Calculated properties

Q: What does DFT (LDA) give for substitutional Ti on Al sites at the Σ5 (310)[001] STGB in L1₂ Al₃Sc (0.95 solute atoms per nm²) (remark: the functionals differ on the solute's moment)?
A: The magnetic moment of the Ti solute is 0.00 μB.